{"formula": "boron arsenide (BAs)", "case": "two-dimensional (2D) nanosheet", "xc": "r2SCAN+D3(BJ)", "electron affinity (EA) [eV]": 4.1}
{"formula": "TaNbO2Se2", "case": "two-dimensional (2D) nanosheet", "xc": "r2SCAN", "electron affinity (EA) [eV]": 6.0}
{"formula": "SnGeSe4", "case": "sheet", "xc": "PBEsol", "electron affinity (EA) [eV]": 5.5}
{"formula": "bismuth sulfide (Bi2S3)", "case": "two-dimensional (2D) nanosheet", "xc": "PBE", "electron affinity (EA) [eV]": 5.4}